Computed values

crystal & case & method & remark & result \\
\hline
shorted metal-ferroelectric-metal structure of Pca2_1 Hf$_{0.5}$Zr$_{0.5}$O$_2$(001) with Mo(110) as top and bottom electrodes & 8 cation planes thick, ordered alloy, bcc Mo strained to fit the film, abrupt single-domain model, polarization counted from cubic fluorite, with Al in place of all the outermost cations and 1/2 O removed for each outermost cation at its top interface, polarized toward the top interface, planes counted from the interface that the polarization points away from & r2SCAN+rVV10 & not checked against measurements & density of states at the Fermi level in cation plane 1 0.11 per eV per cation; density of states at the Fermi level in cation plane 2 0.0067 per eV per cation; density of states at the Fermi level in cation plane 3 0.00038 per eV per cation; density of states at the Fermi level in cation plane 4 3.9e-05 per eV per cation; density of states at the Fermi level in cation plane 5 0.00013 per eV per cation; density of states at the Fermi level in cation plane 6 0.0015 per eV per cation \\
Ru/Si-terminated CsCl-structured RuSi(110) with adsorbed cyclo[CH(SiI$_3$)CHCHCHCH] & - & detailed balance with unit sticking on r2SCAN+rVV10//rev-vdW-DF2 & the same calculation in rev-vdW-DF2 missed its lab check on binding energies & log10 of the desorption rate constant in s⁻¹ (200 °C) 2.4; log10 of the desorption rate constant in s⁻¹ (300 °C) 5.4; log10 of the desorption rate constant in s⁻¹ (400 °C) 7.5 \\
gas-phase reaction Rh(iPr-amd)(C2H4)2 + H2 → RhH(C2H4)2 + HiPr-amd & iPr-amd: N,N'-diisopropylacetamidinato & transition-state theory on r2SCAN-D4//PBE0-D3(BJ) & not checked against measurements; the saddle lies below the separated products; oxidative addition wasn't searched & log10 of the rate per molecule in s⁻¹ under 100 Pa of the co-reactant (200 °C) -3.1; log10 of the rate per molecule in s⁻¹ under 100 Pa of the co-reactant (300 °C) -2.0; log10 of the rate per molecule in s⁻¹ under 100 Pa of the co-reactant (400 °C) -1.2 \\
decomposition of surface-bound HCN to surface-bound CH and nitrogen adatom on Ru(10$\bar{1}$5) & - & harmonic transition-state theory on optB88-vdW//rev-vdW-DF2 & the same calculation in rev-vdW-DF2 missed its lab check on barriers & log10 of the forward rate constant in s⁻¹ (200 °C) 4.1; log10 of the forward rate constant in s⁻¹ (300 °C) 5.7; log10 of the forward rate constant in s⁻¹ (400 °C) 6.8; log10 of the backward rate constant in s⁻¹ (300 °C, per site at unit coverages) 1.8; log10 of the reaction probability per collision from the gas (300 °C) 0.0 \\